optB88-vdW//rev-vdW-DF2 run on NH adlayer on the Co/Si-terminated CoSi₂(110) surface, 1.21 nm² surface supercell (remark: not checked against measurements) finished: mean energy of formation per adsorbate from NH₃(g) and H₂(g) at 0.8 per nm² = -0.75 eV, mean energy of formation per adsorbate from NH₃(g) and H₂(g) at 2.5 per nm² = -0.78 eV, mean energy of formation per adsorbate from NH₃(g) and H₂(g) at 4.9 per nm² = -0.72 eV
optB88-vdW//rev-vdW-DF2 run on an adlayer of CH3O on Mo/Si-terminated tetragonal MoSi2(110), 1.25 nm² cell (remark: not checked against measurements) finished: E_f/adsorbate (mean) at 0.8 per nm², gas references CH₄, H₂O and H₂ = 0.10 eV, E_f/adsorbate (mean) at 2.4 per nm², gas references CH₄, H₂O and H₂ = 0.12 eV, E_f/adsorbate (mean) at 4.0 per nm², gas references CH₄, H₂O and H₂ = 0.18 eV, E_f/adsorbate (mean) at 5.6 per nm², gas references CH₄, H₂O and H₂ = 0.21 eV, E_f/adsorbate (mean) at 6.4 per nm², gas references CH₄, H₂O and H₂ = 0.25 eV, E_f/adsorbate (mean) at 7.2 per nm², gas references CH₄, H₂O and H₂ = 0.28 eV
RPBE//rev-vdW-DF2 run on C₂H₅ on γ-phase TiAl(110) with Al termination, 1.37 nm² surface supercell (remark: not checked against measurements) finished: mean energy of formation per adsorbate from CH₄(g) and H₂(g) at 0.7 per nm² = 1.72 eV
rev-vdW-DF2 run on atomic Br adlayer on Mo(321), 1.11 nm² surface supercell finished: E_f per adsorbate at 0.9 nm⁻² (average, referenced to Br₂(g)) = -3.00 eV, E_f per adsorbate at 2.7 nm⁻² (average, referenced to Br₂(g)) = -3.05 eV, E_f per adsorbate at 4.5 nm⁻² (average, referenced to Br₂(g)) = -2.90 eV, E_f per adsorbate at 5.4 nm⁻² (average, referenced to Br₂(g)) = -2.86 eV, E_f per adsorbate at 6.3 nm⁻² (average, referenced to Br₂(g)) = -2.76 eV, E_f per adsorbate at 7.2 nm⁻² (average, referenced to Br₂(g)) = -2.67 eV
optB88-vdW//rev-vdW-DF2 run on SiF adlayer on the Ni/Si-terminated NiSi(111) surface, 1.16 nm² surface supercell (remark: not checked against measurements) finished: E_f/adsorbate (mean) at 0.9 per nm², gas references HF, SiH₄ and H₂ = -1.97 eV, E_f/adsorbate (mean) at 3.5 per nm², gas references HF, SiH₄ and H₂ = -1.71 eV, E_f/adsorbate (mean) at 6.9 per nm², gas references HF, SiH₄ and H₂ = -1.52 eV, E_f/adsorbate (mean) at 8.6 per nm², gas references HF, SiH₄ and H₂ = -1.48 eV, E_f/adsorbate (mean) at 10.4 per nm², gas references HF, SiH₄ and H₂ = -1.47 eV, E_f/adsorbate (mean) at 13.0 per nm², gas references HF, SiH₄ and H₂ = -1.14 eV
RPBE//rev-vdW-DF2 run on an adlayer of atomic P on Ru(0001), 1.02 nm² cell finished: mean energy of formation per adsorbate from PH₃(g) and H₂(g) at 13.8 per nm² = -0.96 eV, mean energy of formation per adsorbate from PH₃(g) and H₂(g) at 15.7 per nm² = -0.74 eV
RPBE//rev-vdW-DF2 run on SiF adlayer/TiSi(210) (Si-terminated, b < c < a), 0.97 nm² surface supercell (remark: not checked against measurements) finished: E_f/adsorbate (mean) at 1.0 per nm², gas references HF, SiH₄ and H₂ = -0.51 eV, E_f/adsorbate (mean) at 6.2 per nm², gas references HF, SiH₄ and H₂ = -1.07 eV, E_f/adsorbate (mean) at 8.2 per nm², gas references HF, SiH₄ and H₂ = -1.00 eV, E_f/adsorbate (mean) at 10.3 per nm², gas references HF, SiH₄ and H₂ = -0.93 eV, E_f/adsorbate (mean) at 12.3 per nm², gas references HF, SiH₄ and H₂ = -0.79 eV, E_f/adsorbate (mean) at 13.3 per nm², gas references HF, SiH₄ and H₂ = -0.66 eV
RPBE//rev-vdW-DF2 run on CH* on Ir(211), 1.09 nm² surface supercell finished: mean energy of formation per adsorbate from CH₄(g) and H₂(g) at 12.8 per nm² = 1.45 eV, mean energy of formation per adsorbate from CH₄(g) and H₂(g) at 14.6 per nm² = 1.69 eV, mean energy of formation per adsorbate from CH₄(g) and H₂(g) at 16.4 per nm² = 1.85 eV
optB88-vdW//rev-vdW-DF2 run on SiF adlayer on the Co/Si-terminated CoSi(100) surface, 1.17 nm² surface supercell (remark: not checked against measurements; lies above a mixture of thinner and denser layers in rev-vdW-DF2) finished: E_f/adsorbate (mean) at 13.7 per nm², gas references HF, SiH₄ and H₂ = -1.32 eV
RPBE//rev-vdW-DF2 run on an adlayer of Cp on Rh(211), 1.07 nm² cell (remark: not checked against measurements; a forced packing, past saturation) finished: mean energy of formation per adsorbate from CH₄(g) and H₂(g) at 4.7 per nm² = 6.97 eV
optB88-vdW//rev-vdW-DF2 run on CHC adlayer on the Al/Ir-terminated IrAl(110) surface, 1.02 nm² surface supercell (remark: not checked against measurements) finished: mean energy of formation per adsorbate from CH₄(g) and H₂(g) at 1.0 per nm² = 2.96 eV, mean energy of formation per adsorbate from CH₄(g) and H₂(g) at 2.0 per nm² = 3.02 eV, mean energy of formation per adsorbate from CH₄(g) and H₂(g) at 2.9 per nm² = 3.07 eV, mean energy of formation per adsorbate from CH₄(g) and H₂(g) at 3.9 per nm² = 3.18 eV, mean energy of formation per adsorbate from CH₄(g) and H₂(g) at 4.9 per nm² = 3.22 eV, mean energy of formation per adsorbate from CH₄(g) and H₂(g) at 5.9 per nm² = 3.25 eV
optB88-vdW//rev-vdW-DF2 run on OH adlayer on the Al-terminated Al₃Ti (110) facet, 1.4 nm² surface supercell (remark: not checked against measurements; the surface itself rearranges; at best metastable in rev-vdW-DF2; may be far too high, as forms that rebuild the surface were set aside) finished: mean energy of formation per adsorbate from H₂O(g) and H₂(g) at 17.1 per nm² = -1.41 eV
rev-vdW-DF2 run on CH₃O-covered Si/Ti-terminated C54-TiSi₂(131) (a < b < c setting), 1.11 nm² surface supercell (remark: not checked against measurements; the surface itself rearranges; at best metastable in rev-vdW-DF2; may be far too high, as forms that rebuild the surface were set aside) finished: E_f/adsorbate (mean) at 12.7 per nm², gas references CH₄, H₂O and H₂ = 0.71 eV, E_f/adsorbate (mean) at 13.6 per nm², gas references CH₄, H₂O and H₂ = 0.95 eV
RPBE//rev-vdW-DF2 run on an adlayer of NH2 on Si-terminated HfSi(210) (axes b < c < a), 1.07 nm² cell (remark: not checked against measurements) finished: mean energy of formation per adsorbate from NH₃(g) and H₂(g) at 0.9 per nm² = -0.30 eV, mean energy of formation per adsorbate from NH₃(g) and H₂(g) at 3.7 per nm² = -0.27 eV, mean energy of formation per adsorbate from NH₃(g) and H₂(g) at 5.6 per nm² = -0.27 eV, mean energy of formation per adsorbate from NH₃(g) and H₂(g) at 7.5 per nm² = -0.15 eV, mean energy of formation per adsorbate from NH₃(g) and H₂(g) at 11.2 per nm² = 0.11 eV, mean energy of formation per adsorbate from NH₃(g) and H₂(g) at 15.0 per nm² = 0.52 eV